First-principles data

compound	symmetry	theory	theoretical excess of the least direct gap over the band gap by DD-RSH-CAM [eV]
Rb2SbBrCl4	Cm	DD-RSH-CAM with spin-orbit coupling	0.26
LiClO4·H2O	P1	DD-RSH-CAM	0.14
rock-salt strontium monotelluride	Fm-3m	DD-RSH-CAM with spin-orbit coupling	0.87
elpasolite Rb2NaAlF6	Fm-3m	DD-RSH-CAM with spin-orbit coupling	0.00